DFT results

ordered In₀.₇₅Al₀.₂₅N (Amm2, no. 38) by r2SCAN → calculated minimum vertical band gap 0.527 eV
ordered Sc₀.₅In₀.₂₅Ga₀.₂₅N (Cmmm, no. 65), +2.4% biaxial strain in the (100) plane by BLYP (remark: doubtful: the gap is so narrow that the bands may be crossed or inverted) → calculated minimum vertical band gap 0.067 eV
TiVB₄ (Immm, no. 71) by HSE06 → volume 8.0 Å3/atom
Li₂GeN₂ (I4/mmm, no. 139) by PBEsol → isotropically averaged refractive index n(λ → ∞) 2.086, optical birefringence (extraordinary minus ordinary) 0.479
Hf₂TiS₆ (P3̄m1, no. 164), -1% biaxial strain in the (0001) plane by DD-RSH-CAM → calculated minimum vertical band gap 1.689 eV
YB₂ (I4/mmm, no. 139) by r2SCAN (remark: without LO-TO splitting) → maximum zone-center phonon frequency (no LO-TO splitting) 1126 cm⁻¹
RbNa₂P (Fm3̄m, no. 225) by r2SCAN → formation energy from the elements -0.36 eV per atom
Ba2SSe (R-3m) by r2SCAN → volume 34.9 Å3/atom
CdZn2SeTe2 (P2), +1.2% uniaxial strain along [010] by PBEsol → calculated minimum vertical band gap 0.420 eV
Mg₃Cd₂ZnSe₆ (P4̄m2, no. 115) by PBEsol → isotropically averaged refractive index n(λ → ∞) 2.444
YSc2InN4 (R3m) by PBEsol on HSE06 bands with spin–orbit coupling → isotropically averaged electron mobility μe at room temperature 235.3 cm2/V·s, electron mobility (⊥ c, 300 K) 253.9 cm2/V·s, c-axis component of the electron mobility tensor at room temperature 198.1 cm2/V·s, one-third of the trace of the hole mobility tensor at room temperature 144.4 cm2/V·s, in-plane (ab) hole mobility at room temperature 122.8 cm2/V·s, hole mobility parallel to c at room temperature 187.4 cm2/V·s
ordered Cs₀.₅Rb₀.₅HCl₂ (I422, no. 97) by PET-OMat-S (machine-learned potential) → formation energy from the elements -1.43 eV per atom
Ag2TlBiCl6 (R3) by HSE06+BSE → exciton binding energy (lowest direct state) 0.662 eV, excitation energy of the lowest-lying bright excitonic state 3.208 eV, refractive index n at 589 nm with electron-hole interaction 2.242
PbSiO3 (Pm-3m), -1.5% biaxial strain in the (001) plane by BLYP → calculated electronic band gap 0.92 eV
Rb₂AuCl (Cmcm, no. 63), -2.4% uniaxial strain along [010] by PET-OMAD-S (machine-learned potential) → E(ε) − E(0) 1.512 meV per atom, uniaxial stress (tension positive) -0.607 GPa
CaCd₂Ga₂N₄ (Cm, no. 8) by PBEsol (remark: doubtful: the gap is so narrow that the bands may be inverted) → average electron effective mass 0.10 mₑ